At the HSE06 level, the (100) facet of Fe₃Al₄ [No. 139] (4.5 Å thick layer) (remark: doubtful: the cells may be in different spin or electronic states, so their differences needn't come from the stated change) shows an electron work function of 4.00 eV.
At the r²SCAN level, Sn₄S₆SeTe [No. 8] shows an a of 12.90 angstrom, a cell parameter along the b axis of 7.684 angstrom and a c-axis length of 7.467 angstrom.
At the EAM (force field) level, the (11-20) facet of Ag₆Al [No. 148] (7.6 Å thick layer) shows a surface energy γ of 1.12 J/m2.
At the SG4 level, Ti2V2Si2C [Cm] (remark: doubtful: it includes the strain energy of another functional's geometry) shows a formation energy referenced to the C2/m phases of Ti₂V₂C₃ and Ti₂V₂Si₃ of 73.15 meV/atom.
At the optB88-vdW level, a neutral Se vacancy (6-fold site) in In6Se3S2 [C2/m] (33-atom cell) shows an electronic DOS in a window of about ±0.4 eV centered on the Fermi energy of 0.328 states/eV per atom.
According to r²SCAN, TiNb₃Si₂ [No. 42] has a formation energy per atom of -0.67 eV per atom.
According to CAM-B3LYP, In₃GaAs₂SbP [No. 5] (remark: doubtful: it includes the strain energy of another functional's geometry) has a formation energy referenced to the Pmm2 phases of In₃GaAs₂Sb₂ and In₃GaAs₂P₂ of 9.325 meV/atom.
At the PBEsol level, the neutral Si_Au defect (8-fold site) in BaAu₃Si [No. 12] (30-atom supercell, elemental reference states) shows a formation energy E_f of 0.84 eV.
According to r²SCAN, BaRa₂Al₃Si₃H₃ [No. 146] has a strong optical absorption onset E_onset at 10 μm⁻¹ of 1.532 eV, a reflectivity at 589 nm of 42.83 %, a real refractive index (589 nm) of 4.427, an extinction coefficient k at 589 nm of 1.234, a real refractive index (193 nm) of 0.920 and an extinction coefficient k at 193 nm of 1.718.
At the r²SCAN level, Sb substituting for Sn (site 3 of 5) in SiSn [C2] (1 in 15) (remark: doubtful) shows a substitutional energy of 0.51 eV.
At the AM05 level, Ag₆SnSb [No. 123] shows an electronic DOS in a window of about ±0.4 eV centered on the Fermi energy of 0.280 states/eV per atom.
At the HSE06 level, the (010) facet of LaZnAl [No. 62] (9.3 Å thick layer) shows an electronic DOS in a window of about ±0.2 eV centered on the Fermi energy of 0.427 states/eV per atom.
According to HSE06, the (010) facet of Hf₂N [No. 58] (8.2 Å thick layer) has a calculated bandgap of 0.00 eV.
At the PBEsol level, ScWN₃ [No. 11] shows a bulk modulus B0 of 140 GPa.
According to r²SCAN+SOC, a 2D form of Cu₂TiTe₃ [No. 11] (2-layer stack) has an electron work function of 4.46 eV.
According to HSE06, the (110) facet of WCu₄Al₃ [No. 123] (7.8 Å thick layer) has a calculated bandgap of 0.00 eV.